r2SCAN meta-GGA gives MgLaNiSi2 (I-4m2) (on the lattice of MgLaPdSi2) a resistivity from phonons at 300 K (in the basal plane) of 20.77 μΩ cm, a resistivity from phonons at 300 K (along c) of 29.27 μΩ cm, an electron-phonon coupling constant λ of 0.249 and an electrons' mean free path at 300 K of 9.979 nm.